According to r2SCAN+rVV10, amorphous Zn80In20 oxide (remark: a learned potential made the glass) has a minimum thermal conductivity κ_min at 300 K from the Cahill model of 0.92 W/m-K, a high-temperature limit of the Cahill-Pohl minimum thermal conductivity of 1.0 W/m-K, a speed of sound (longitudinal) of 5.09 km/s and a transverse elastic wave velocity of 2.43 km/s.
According to r2SCAN+rVV10, amorphous Ge24Sb15Se40Te21 (remark: a learned potential made the glass; its conductivities tend to be high) has a minimum thermal conductivity κ_min at 300 K from the Cahill model of 0.26 W/m-K, a high-temperature limit of the Cahill-Pohl minimum thermal conductivity of 0.26 W/m-K, a speed of sound (longitudinal) of 2.27 km/s and a transverse elastic wave velocity of 1.21 km/s.
According to r2SCAN+rVV10, amorphous Ta44Ti30Si21La5 oxide (remark: a learned potential made the glass) has a minimum thermal conductivity κ_min at 300 K from the Cahill model of 0.87 W/m-K, a high-temperature limit of the Cahill-Pohl minimum thermal conductivity of 0.95 W/m-K, a speed of sound (longitudinal) of 4.59 km/s and a transverse elastic wave velocity of 2.50 km/s.
According to r2SCAN+rVV10, amorphous silicon zinc oxide (Zn/(Si+Zn) = 0.31) (remark: a learned potential made the glass) has a minimum thermal conductivity κ_min at 300 K from the Cahill model of 0.92 W/m-K, a high-temperature limit of the Cahill-Pohl minimum thermal conductivity of 1.0 W/m-K, a speed of sound (longitudinal) of 4.97 km/s and a transverse elastic wave velocity of 2.89 km/s.
At the r2SCAN+rVV10 level, amorphous aluminum lanthanum barium oxide (La/(Al+La+Ba) = 0.34, Ba/(Al+La+Ba) = 0.17) (remark: a learned potential made the glass) shows a minimum thermal conductivity κ_min at 300 K from the Cahill model of 0.81 W/m-K, a high-temperature limit of the Cahill-Pohl minimum thermal conductivity of 0.89 W/m-K, a speed of sound (longitudinal) of 4.87 km/s and a transverse elastic wave velocity of 2.51 km/s.
According to r2SCAN+rVV10, amorphous hafnium yttrium lanthanum aluminum oxide (Y/(Hf+Y+La+Al) = 0.37, La/(Hf+Y+La+Al) = 0.15, Al/(Hf+Y+La+Al) = 0.05) (remark: a learned potential made the glass) has a minimum thermal conductivity κ_min at 300 K from the Cahill model of 0.88 W/m-K, a high-temperature limit of the Cahill-Pohl minimum thermal conductivity of 0.97 W/m-K, a speed of sound (longitudinal) of 4.95 km/s and a transverse elastic wave velocity of 2.54 km/s.
At the r2SCAN+rVV10 level, amorphous Sn-Si-O (cation ratio Sn:Si = 78:22) (remark: a learned potential made the glass) shows a minimum thermal conductivity κ_min at 300 K from the Cahill model of 0.95 W/m-K, a high-temperature limit of the Cahill-Pohl minimum thermal conductivity of 1.1 W/m-K, a speed of sound (longitudinal) of 5.12 km/s and a transverse elastic wave velocity of 2.73 km/s.
According to r2SCAN+rVV10, amorphous Si0.198C0.744N0.058:H (14 at.% H, 2.744 g/cm3) (remark: a learned potential made the glass; the glass is under strong stress) has a minimum thermal conductivity κ_min at 300 K from the Cahill model of 1.8 W/m-K, a high-temperature limit of the Cahill-Pohl minimum thermal conductivity of 3.5 W/m-K, a speed of sound (longitudinal) of 11.7 km/s and a transverse elastic wave velocity of 6.69 km/s.